Calculated properties

Formula & Case & Functional & Remark & Ionic polarization from formal charges [μC/cm²] \\
\hline
(Er, H) co-doped rutile TiO$_2$ (1 Ti-site Er and 1 interstitial H in 16 f.u.) & lowest arrangement found, stress-free, space group P1, the ideal rutile cell's axes a ≤ b & DFT (LDA) & not checked against measurements; the rutile cell can't hold a distortion that may lower it; the cell is polar, so this may be a frozen ferroelectric's response; undoped rutile TiO2 comes out much too soft; includes local shifts around the defects & 5.5 \\
La/Cl co-substituted anatase TiO$_2$ with 1 La on the Ti sublattice and 1 Cl on the O sublattice per 16 f.u. & lowest arrangement found, stress-free, space group P1, the ideal anatase cell's axes a ≤ b & DFT (LDA) & not checked against measurements; the cell is polar, so this may be a frozen ferroelectric's response; includes local shifts around the defects & 6.8 \\
(Lu, F) co-doped rutile TiO$_2$ with 1 Lu replacing Ti and 1 F replacing O in 16 formula units & lowest arrangement found, stress-free, space group Cm, the ideal rutile cell's axes a ≤ b & r2SCAN+rVV10 & not checked against measurements; the rutile cell can't hold a distortion that may lower it; the cell is polar, so this may be a frozen ferroelectric's response; undoped rutile TiO2 comes out much too soft; includes local shifts around the defects & 3.2 \\
lanthanum- and vanadium-doped TiO$_2$ anatase (1 La and 1 V in place of titanium in 16 formula units) & lowest arrangement found, stress-free, space group P1, the ideal anatase cell's axes a ≤ b & DFT (LDA) & not checked against measurements; the cell is polar, so this may be a frozen ferroelectric's response; includes local shifts around the defects & 8.5 \\
perovskite BaTiO$_3$ supercell of 8 formula units with 1 Ti replaced by Ca and 1 O removed & lowest arrangement found, stress-free, space group P1, pseudocubic axes a ≤ b ≤ c & r2SCAN+rVV10 & not checked against measurements; functionals give different space groups; the cell is polar, so this may be a frozen ferroelectric's response; includes local shifts around the defects & 21.4 \\
perovskite-phase CaTiO$_3$ with 1 gallium and 1 tantalum co-substituted for titanium in every 8 formula units & lowest arrangement found, stress-free, space group P1, pseudocubic axes a ≤ b ≤ c & DFT (LDA) & not checked against measurements; the cell is polar, so this may be a frozen ferroelectric's response; includes local shifts around the defects & 1.4 \\
periodic (111) heterostructure of alternating B1-phase MgO and BeO layers & 1 and 1 cation planes in turn, stress-free, space group R32, pseudocubic axes a ≤ b ≤ c & DFT-PBEsol & not checked against measurements; the rock-salt cell is probably only metastable; functionals disagree on whether it's polar; the structure is a saddle, not a minimum & 0.0 \\